Calculated properties

According to HSE06 hybrid DFT, a neutral tungsten vacancy (next to 6 C) in TaWCN (No. 187) (supercell size: 32 atoms, reference: pure elements) (remark: doubtful: it includes the strain energy of another functional's geometry) has a defect formation enthalpy ΔH$_f$ of 7.25 eV. At the r2SCAN+SOC level, a neutral rubidium-on-cesium antisite defect (site 2 of 2) in Cs$_2$RbInI$_4$ (No. 10) (supercell size: 32 atoms, reference: pure elements) (remark: doubtful: it includes the strain energy of another functional's geometry) shows a defect formation enthalpy ΔH$_f$ of 0.09 eV. According to r2SCAN-L, neutral interstitial carbon in ordered Hf$_{0.5}$Ti$_{1.5}$AlC (No. 156) (supercell size: 32 atoms, reference: pure elements) (remark: doubtful: it includes the strain energy of another functional's geometry) has a defect formation enthalpy ΔH$_f$ of 0.90 eV. At the PET-OMat-S (machine-learned potential) level, a neutral calcium-on-bismuth antisite defect in CaIn$_2$Bi (No. 123) (supercell size: 32 atoms, reference: pure elements) shows a defect formation enthalpy ΔH$_f$ of 0.66 eV. According to DFT (PBEsol), a neutral silver-on-cobalt antisite defect in Co$_2$AgZn$_9$ (No. 123) (supercell size: 48 atoms, reference: pure elements) has a defect formation enthalpy ΔH$_f$ of 0.33 eV. At the DFT-LDA level, a neutral phosphorus-on-rhodium antisite defect (14-fold site) in Sc$_2$Rh$_5$P$_2$ (No. 123) (supercell size: 36 atoms, reference: pure elements) (remark: doubtful: it includes the strain energy of another functional's geometry) shows a defect formation enthalpy ΔH$_f$ of -0.57 eV. According to HSE06 hybrid DFT, a neutral iridium-on-magnesium antisite defect (site 1 of 3) in CaMg$_4$Ir (No. 51) (supercell size: 24 atoms, reference: pure elements) (remark: doubtful: it includes the strain energy of another functional's geometry) has a defect formation enthalpy ΔH$_f$ of 0.47 eV. At the DFT (PBEsol) level, a neutral antimony-on-cadmium antisite defect (6-fold site) in Cd$_2$InSbO$_6$ (No. 146) (supercell size: 30 atoms, reference: pure elements) shows a defect formation enthalpy ΔH$_f$ of 0.85 eV.